compound, symmetry, case, theory, remark, result
TiMoAl4 (001), C2/m, 12.1 Å film, DFT-PBEsol, -, density of states within about 0.2 eV of the Fermi energy 0.466 states/eV per atom
K2NiF4-type Sr2CrO4 (001), -, 12.5 Å film, DFT-r2SCAN, -, density of states within about 0.2 eV of the Fermi energy 0.427 states/eV per atom; spin polarization ratio near the Fermi energy 100 %; maximum site-projected spin moment 1.651 μB
molybdenum ditelluride (001), Pa-3, 6.8 Å film, DFT-PBE, "doubtful: the cells may differ in a second way, such as a distortion that only some of them made, so their differences needn't come from the stated change", density of states within about 0.2 eV of the Fermi energy 0.240 states/eV per atom
LuRuB4, Pbam, "(010) surface, 11.4 Å film", DFT-PBE, -, density of states within about 0.2 eV of the Fermi energy 0.265 states/eV per atom
LiFeP, P4/nmm, "(100) surface, 3.6 Å film", r²SCAN+rVV10, "doubtful: the average over energy may be far from the value at the Fermi level itself, and can even change the other way", density of states within about 0.2 eV of the Fermi energy 0.753 states/eV per atom
Ta2AsP (100), Imm2, 8.4 Å film, DFT (LDA), -, density of states within about 0.2 eV of the Fermi energy 0.574 states/eV per atom
Ti2Te2P, R-3m, -, DFT (LDA), -, density of states within about 0.2 eV of the Fermi energy 0.454 states/eV per atom
RbNiFeAs2 (100), I-4m2, 3.8 Å film, DFT (LDA), doubtful, density of states within about 0.2 eV of the Fermi energy 0.967 states/eV per atom